First-principles data

Q: What does r2SCAN meta-GGA give for a (101)-oriented orthorhombic FOY surface (Pnma, No. 62) (terminated by Y over F, from the bulk band edges)?
A: The VBM depth below vacuum is 6.0 eV.

Task: estimate the r2SCAN meta-GGA result for the (001) surface of monoclinic strontium magnesium hydride (Sr₆Mg₇H₂₆) (C2/m, No. 12) (terminated by Sr over 2 H, from the bulk band edges).
Answer: VBM depth below vacuum 4.8 eV

Task: estimate the r2SCAN meta-GGA result for a (110)-oriented monoclinic Cu₂S₂Se₂SiZn surface (C2, No. 5) (terminated by half a layer of Se over Cu, from the bulk band edges).
Answer: VBM depth below vacuum 5.6 eV

Q: What does r2SCAN meta-GGA give for a (011)-oriented orthorhombic CuGaSSe surface (I2₁2₁2₁, No. 24) (terminated by Cu over Se, from the bulk band edges)?
A: The VBM depth below vacuum is 5.1 eV.